DFT results

Formula  Space group  System  Functional  Remark  Result
Mg1 O3 Zr1  R3c  -  DFT-PBEsol  -  atomic volume 11.4 Å³ per atom
Al1 Ge1 Na1  F4̄3m  -  DFT (LDA)  -  heat of formation -0.08 eV atom⁻¹
C1 Hf1 Ti2  P6₃/mmc  -  OFR2  -  atomic volume 15.1 Å³ per atom
Mg2 Pb3 S3 Se2  R3m  -  PET-MAD-S 1.6 (machine-learned potential)  -  isotropic shear modulus μ (Hill approximation) 30.68 GPa; Young's modulus E in the Hill approximation 78.30 GPa; C11 91.26 GPa; C12 37.31 GPa; C13 42.27 GPa; C33 99.68 GPa
Al1 S2 Sb3 Se4  Cm  -  DFT-PBEsol  doubtful  directionally averaged hole effective mass (harmonic mean) 0.469 m0
ordered Mg₀.₅Hg₀.₅Te₀.₂₅Se₀.₇₅  Fmm2  -  DFT-HSE06  -  heat of formation -0.80 eV atom⁻¹
PdAg3  I4/mmm  -  DFT-HSE06  doubtful: it includes the strain energy of another functional's geometry  relative energy vs. the Pm3̄m polymorph 2.61 meV atom⁻¹
Ga1 Ge2 Sb1  I4̄2d  pressurized to 4.5 GPa  DFT-HSE06  -  calculated energy band gap 0.64 eV
Ga2NP  P-4m2  -  PBEsol+D4  doubtful  one-third of the trace of the high-frequency dielectric tensor 9.550; long-wavelength index of refraction (isotropic average) 3.090
LiYAuAl  F-43m  -  MS-B86bl  doubtful: the gap is so narrow that the bands may be inverted  directionally averaged hole effective mass (harmonic mean) 0.321 m0
H6 Pd1 Pt1  R3̄  under biaxial strain of +0.8% in the (101̄0) plane  DFT-PBEsol  without LO-TO splitting  highest phonon wavenumber at q = 0 (without LO–TO splitting) 1984 cm-1
Al1 In2 N4 Y1  P4̄2m  -  DFT-PBEsol  -  lowest ω_opt(Γ) (< 0 if imaginary) 118.2 cm-1